We ran PET-OMat-S (machine-learned potential) on K2ScInO4 (space group P-6m2, no. 187) ((0001) plane strained biaxially by +2%, remaining dimensions unchanged) and found that its energy relative to the unstrained cell is 8.767 meV/atom and its mean in-plane stress, positive in tension is 4.625 GPa. We ran GGA-PBEsol on ordered In0.2Ga0.8P0.8Sb0.2 (space group Imm2, no. 44) ((001) plane strained biaxially by +1%) and found that its energy relative to the unstrained cell is 1.458 meV/atom and its mean in-plane stress, positive in tension is 1.108 GPa. When a freestanding sheet of niobium disulfide (NbS2) (+1% in-plane uniaxial strain perpendicular to the shortest lattice vector) is calculated with PET-OMat-S (machine-learned potential), the energy relative to the unstrained cell is 0.854 meV/atom and the uniaxial stress, positive in tension is 0.768 N/m. We ran GGA-PBEsol on ordered HgGeP0.5As1.5 (space group C2, no. 5) ((001) plane strained biaxially by -1%) and found that its energy relative to the unstrained cell is 1.977 meV/atom and its mean in-plane stress, positive in tension is -1.233 GPa. When In2Al3N3P2 (space group R3m, no. 160) (uniaxial [0001] strain of -1.5%) is calculated with PET-OMAD-S (machine-learned potential), the energy relative to the unstrained cell is 2.216 meV/atom and the uniaxial stress, positive in tension is -3.080 GPa. When Ta3N5 (space group Cmcm) (-3% uniaxial strain along [100]) is calculated with r²SCAN, the energy relative to the unstrained cell is 10.37 meV/atom and the uniaxial stress, positive in tension is -8.336 GPa. We ran GFN1-xTB (tight binding) on TiV3C3 (space group R3m, no. 160) ((0001) plane strained biaxially by +3%, remaining dimensions unchanged) and found that its energy relative to the unstrained cell is 26.92 meV/atom and its mean in-plane stress, positive in tension is 11.71 GPa. When Au2AgIn2Sn (space group R3m, no. 160) ((0001) plane strained biaxially by -3.6%, remaining dimensions unchanged) is calculated with GGA-PBEsol (remark: doubtful), the energy relative to the unstrained cell is 36.83 meV/atom. We ran BLYP on Rh4CuAl5 (space group P4/mmm, no. 123) ((001) plane strained biaxially by -1.2%) and found that its energy relative to the unstrained cell is 3.573 meV/atom and its mean in-plane stress, positive in tension is -3.394 GPa. We ran r²SCAN on PbGe4SiN8 (space group I-4) (+1.6% uniaxial strain along [001]) and found that its energy relative to the unstrained cell is 1.360 meV/atom and its uniaxial stress, positive in tension is 2.437 GPa. We ran PET-OMat-S (machine-learned potential) on MgIrSn2 (space group Cmcm, no. 63) (uniaxial [001] strain of +1.5%) and found that its energy relative to the unstrained cell is 1.473 meV/atom and its uniaxial stress, positive in tension is 1.515 GPa. We ran GGA-PBEsol on Al4N2AsSb (space group Pmm2, no. 25) ((100) plane strained biaxially by -2%) (remark: doubtful: the k-mesh, or the interpolation on it, may be too coarse) and found that its energy relative to the unstrained cell is 8.638 meV/atom and its mean in-plane stress, positive in tension is -3.256 GPa. We ran PET-OMAD-S (machine-learned potential) on Hf3PbO (space group Cmcm) (-3% biaxial strain in the (010) plane, other dimensions held) and found that its energy relative to the unstrained cell is 35.43 meV/atom and its mean in-plane stress, positive in tension is -11.42 GPa. When D019 Fe3Ga (space group P63/mmc, no. 194) ((0001) plane strained biaxially by +3%) is calculated with CHGNet 0.3.0 (machine-learned potential), the energy relative to the unstrained cell is 9.664 meV/atom and the mean in-plane stress, positive in tension is 4.010 GPa. We ran MACE-MPA-0 (machine-learned potential) on NaZrPO5 (space group C2/c, no. 15) ((001) plane strained biaxially by +3.6%, remaining dimensions unchanged) and found that its energy relative to the unstrained cell is 20.50 meV/atom and its mean in-plane stress, positive in tension is 6.498 GPa. We ran GGA-PBEsol on pyrite-type SiN2 (uniaxial [001] strain of -2.4%) and found that its energy relative to the unstrained cell is 10.20 meV/atom and its uniaxial stress, positive in tension is -18.97 GPa. We ran PET-OMat-S (machine-learned potential) on ScNbMnFe (space group P42/mmc) (+3% biaxial strain in the (001) plane) and found that its energy relative to the unstrained cell is 22.03 meV/atom and its mean in-plane stress, positive in tension is 7.491 GPa. We ran rigid-ion Morse (force field) on CaTi2O4-type magnesium aluminate ((001) plane strained biaxially by +3.6%) and found that its energy relative to the unstrained cell is 28.96 meV/atom and its mean in-plane stress, positive in tension is 14.22 GPa. We ran EAM (force field) on Ni3CuAl2 (space group P3m1, no. 156) ((11-20) plane strained biaxially by +1.2%) (remark: doubtful: it relaxed to a cell whose proportions differ from the given one's by over 8%) and found that its energy relative to the unstrained cell is 1.498 meV/atom and its mean in-plane stress, positive in tension is 1.558 GPa. We ran PET-OMat-S+D3(BJ) (machine-learned potential) on TaMnCoAl (space group F-43m, no. 216) ((110) plane strained biaxially by +0.8%) and found that its energy relative to the unstrained cell is 2.252 meV/atom and its mean in-plane stress, positive in tension is 3.463 GPa. We ran rigid-ion Morse (force field) on Ruddlesden-Popper strontium orthotitanate (space group I4/mmm, no. 139) (uniaxial [110] strain of +1.5%) and found that its energy relative to the unstrained cell is 1.753 meV/atom and its uniaxial stress, positive in tension is 2.659 GPa. When Cd2Zn4S2TeSe3 (space group Cm, no. 8) (uniaxial [001] strain of -1%) is calculated with PET-OMAD-S+D3(BJ) (machine-learned potential), the energy relative to the unstrained cell is 0.460 meV/atom and the uniaxial stress, positive in tension is -0.618 GPa. When Th4N2Bi2SO (space group C222, no. 21) ((100) plane strained biaxially by +1.5%, remaining dimensions unchanged) is calculated with GGA-PBEsol, the energy relative to the unstrained cell is 5.865 meV/atom and the mean in-plane stress, positive in tension is 2.807 GPa. We ran rev-vdW-DF2 on ZrAs2O6F2 (space group P-3m1, no. 164) (uniaxial [0001] strain of +2.4%) and found that its energy relative to the unstrained cell is -0.217 meV/atom and its uniaxial stress, positive in tension is 0.219 GPa. When C10H8N6 (space group P21/c, no. 14) ([100]–[010] shear strain: +3.38%) is calculated with PET-MAD-S 1.6+D3(BJ) (machine-learned potential), the energy relative to the unstrained cell is 0.260 meV/atom and the shear stress is 0.252 GPa. We ran BEEF-vdW on TaV5Rh2 (space group P-4m2) (-1% biaxial strain in the (001) plane) and found that its energy relative to the unstrained cell is 4.374 meV/atom and its mean in-plane stress, positive in tension is -4.721 GPa. We ran r2SCAN+D3(BJ) on C12H8O4S4 (space group C2221, no. 20) ((001) plane strained biaxially by -1.2%) and found that its energy relative to the unstrained cell is 0.720 meV/atom and its mean in-plane stress, positive in tension is -0.951 GPa. We ran GGA-PBEsol on Nb2Co7 (space group C2/m, no. 12) ((100) plane strained biaxially by +1.6%, remaining dimensions unchanged) (remark: doubtful) and found that its energy relative to the unstrained cell is 8.239 meV/atom. When Ag2Te2S (space group C2/m, no. 12) (uniaxial [010] strain of -1.5%) is calculated with PET-OMat-S (machine-learned potential), the energy relative to the unstrained cell is 0.559 meV/atom and the uniaxial stress, positive in tension is -0.444 GPa. We ran SevenNet-l3i5 (machine-learned potential) on ZrMnGe (space group I4/mmm, no. 139) (uniaxial [001] strain of +0.75%) and found that its energy relative to the unstrained cell is 0.326 meV/atom and its uniaxial stress, positive in tension is 0.845 GPa. We ran SOGGA on Rb2SiSb2 (space group Ibam, no. 72) ((010) plane strained biaxially by +0.5%) and found that its energy relative to the unstrained cell is 0.246 meV/atom and its mean in-plane stress, positive in tension is 0.228 GPa. When bismuth disulfide (BiS2) (space group C2/m, no. 12) (uniaxial [001] strain of -1.6%) is calculated with r2SCAN+D3(BJ), the energy relative to the unstrained cell is 0.985 meV/atom and the uniaxial stress, positive in tension is -0.765 GPa.